DFT results

NbSSe, ultrathin sheet, under an in-plane biaxial strain of +3% | LDA (remark: doubtful) | work function φ 6.0 eV
SnCdSSe, sheet, on the lattice of SnGeSSe | SCAN (remark: doubtful) | work function φ 3.7 eV